First-principles data

crystal; case; theory; remark; result
gaseous SiMe2(NCO); name: (isocyanato)dimethylsilicon; G0W0@ωB97X-D3(BJ)//ωB97X-D3(BJ); not checked against measurements; "binding energy of occupied level 13 (counted from the highest, with levels of like energy grouped) 19.4 eV; binding energy of occupied level 14 (counted from the highest, with levels of like energy grouped) 22.6 eV; binding energy of occupied level 15 (counted from the highest, with levels of like energy grouped) 23.3 eV; binding energy of occupied level 16 (counted from the highest, with levels of like energy grouped) 28.9 eV; binding energy of occupied level 17 (counted from the highest, with levels of like energy grouped) 33.7 eV"
gaseous V(CF3)Cl3; name: trichloro(trifluoromethyl)vanadium; G0W0@ωB97X-D3(BJ)//ωB97X-D3(BJ); not checked against measurements; "binding energy of occupied level 13 (counted from the highest, with levels of like energy grouped) 14.5 eV; binding energy of occupied level 14 (counted from the highest, with levels of like energy grouped) 15.4 eV; binding energy of occupied level 15 (counted from the highest, with levels of like energy grouped) 16.0 eV; binding energy of occupied level 16 (counted from the highest, with levels of like energy grouped) 17.0 eV; binding energy of occupied level 17 (counted from the highest, with levels of like energy grouped) 19.4 eV; binding energy of occupied level 18 (counted from the highest, with levels of like energy grouped) 20.3 eV"
gaseous NiBr2; name: nickel dibromide; G0W0@ωB97X-D3(BJ)//ωB97X-D3(BJ); not checked against measurements; "binding energy of occupied level 13 (counted from the highest, with levels of like energy grouped) 24.0 eV; binding energy of occupied level 14 (counted from the highest, with levels of like energy grouped) 24.2 eV"
gaseous cyclopentanone; -; G0W0@ωB97X-D3(BJ)//ωB97X-D3(BJ); -; binding energy of occupied level 13 (counted from the highest, with levels of like energy grouped) 19.8 eV
gaseous RuF2(OH); name: difluoro(hydroxo)ruthenium; G0W0@ωB97X-D3(BJ)//ωB97X-D3(BJ); not checked against measurements; "binding energy of occupied level 13 (counted from the highest, with levels of like energy grouped) 15.1 eV; binding energy of occupied level 14 (counted from the highest, with levels of like energy grouped) 16.2 eV; binding energy of occupied level 15 (counted from the highest, with levels of like energy grouped) 16.4 eV; binding energy of occupied level 16 (counted from the highest, with levels of like energy grouped) 16.9 eV; binding energy of occupied level 17 (counted from the highest, with levels of like energy grouped) 17.3 eV; binding energy of occupied level 18 (counted from the highest, with levels of like energy grouped) 30.8 eV"
gaseous Co(SiH3)(CO)4; name: tetracarbonyl(silyl)cobalt; G0W0@ωB97X-D3(BJ)//ωB97X-D3(BJ); not checked against measurements; "binding energy of occupied level 13 (counted from the highest, with levels of like energy grouped) 20.0 eV; binding energy of occupied level 14 (counted from the highest, with levels of like energy grouped) 35.2 eV"
gaseous GeCl3(hfac); name: trichloro(hexafluoroacetylacetonato)germane; G0W0@ωB97X-D3(BJ)//ωB97X-D3(BJ); -; "binding energy of occupied level 13 (counted from the highest, with levels of like energy grouped) 15.8 eV; binding energy of occupied level 14 (counted from the highest, with levels of like energy grouped) 16.0 eV; binding energy of occupied level 15 (counted from the highest, with levels of like energy grouped) 16.3 eV; binding energy of occupied level 16 (counted from the highest, with levels of like energy grouped) 16.4 eV; binding energy of occupied level 17 (counted from the highest, with levels of like energy grouped) 16.7 eV; binding energy of occupied level 18 (counted from the highest, with levels of like energy grouped) 17.3 eV"
gaseous RhCl(CO); name: carbonylchlororhodium; G0W0@ωB97X-D3(BJ)//ωB97X-D3(BJ); "not checked against measurements; a ground state's spin is unsure"; "binding energy of occupied level 13 (counted from the highest, with levels of like energy grouped) 23.3 eV; binding energy of occupied level 14 (counted from the highest, with levels of like energy grouped) 36.1 eV"